At the HSE06 ΔSCF on r2SCAN+rVV10 geometries level, a surface Zr atom (bonded to 6 O, and to N of the adsorbate; 1.5 Å below the adsorbate-free surface's top heavy atom; one of 2 alike) beside the adsorbed product of the step O-H* + ZrCp(NMe2)3 → O-Zr(C5H5)(NMe2)2* + HNMe2 on hydroxylated (-111) surface of monoclinic ZrO2 with 4.5 bridging OH groups per nm² (coverage = 0.75/nm2) (remark: its lab check passed, but had no case like this; its calibration, in a metal, may not carry over; the product may have lower forms; less sure for a transition metal in a compound) shows a Zr 3d5/2 core-electron binding energy (CEBE) from the adsorbate-free substrate's vacuum level on a scale anchored to one measured line of 186.07 eV.